Simulation summary

formula  space group  theory  result
K4WO4Te  Cm  HSE06  calculated direct band gap 3.01 eV
rubidium palladium antimonide RbPd2Sb2  I4/mmm  r2SCAN  volume per atom 28.0 Å³/atom
Ni2Mn2GeAs  P-4m2  PBE  formation energy from the elements -0.18 eV per atom
NaLaTi2O6  Pmma  PBE  calculated direct band gap 1.98 eV
LaPd3S4  Pm-3n  r2SCAN  volume per atom 19.4 Å³/atom
strontium yttrium oxide  Fd-3m  r²SCAN+U  magnetic moment 0.00 μB per atom
CuPN2  R-3m  r2SCAN  volume per atom 9.0 Å³/atom
NiTiTa2O8  Cmm2  PBE  volume per atom 11.3 Å³/atom